Computed values

Within r2SCAN-D4/SMD//B3LYP-D4, the aqueous cleavage of the Ge-Ge bond of GeH2-Ge on an edge of a ten-atom cage cut from germanium and capped with H, as on a (100) face (a cluster model of germanium) by HF (3 further explicit waters, etchant at 1 mol/L, an alternative to the lowest path found, direct path with no adduct) (remark: this method missed its lab check; ωB97M-V's barriers for Ge and SiGe are far above those from measured etch rates) is found to have an overall free-energy barrier ΔG‡ (25 °C, largest climb from the reactants or any earlier minimum) of 165.8 kJ mol⁻¹.
Within PBEsol on HSE06 geometries, a phosphorus-on-gallium antisite defect in gallium phosphide (GaP) (charge -1, spin 1/2, about C3v symmetry, nucleus: P with 3 Ga at 2.32 Å, 3.2 Å from the atom with the most spin) (remark: the isotropic part lacks core polarization; in a test radical the isotropic part was over 25% off the all-electron value) is found to have an A_iso(³¹P) of 22.9 MHz and a ³¹P anisotropic hyperfine coupling constant b (A∥ = a + 2b) of 6.57 MHz.
Within r2SCAN+rVV10, the TiN/o-Hf0.5Zr0.5O2/TiN stack in short circuit ((001)-oriented Pca2_1 film, Ti-terminated (111) electrodes) (8 cation planes thick, ordered alloy, rock-salt TiN strained to fit the film, abrupt single-domain model, polarization counted from cubic fluorite, polarized from bottom to top, with one added O atom between cation planes 5 and 6 from the bottom, one per 79 Å², neutral cell, planes counted from the interface that the polarization points away from) (remark: not checked against measurements; the added atom left the layer that it was put in; the film became distorted at an interface) is found to have a N(EF) in cation plane 1 of 0.23 per eV per cation, a N(EF) in cation plane 2 of 0.013 per eV per cation, a N(EF) in cation plane 3 of 0.0018 per eV per cation, a N(EF) in cation plane 4 of 0.00027 per eV per cation, a N(EF) in cation plane 5 of 0.0011 per eV per cation and a N(EF) in cation plane 6 of 0.013 per eV per cation.
Within harmonic transition-state theory on RPBE//rev-vdW-DF2, the reaction Si2H6* → 2 SiH3* on Si-terminated C54-TiSi2(111) precovered with 5.9 I per nm² (1.36 nm² cell) (remark: the surface itself rearranges; the layer has a lower arrangement that the search missed; the saddle has no imaginary mode on a rigid slab; the layer rearranges into a higher form than its reference, and a lower one may exist) is found to have a 300 °C reverse rate constant per site at unit coverages, log10(k/s⁻¹) of -2.1.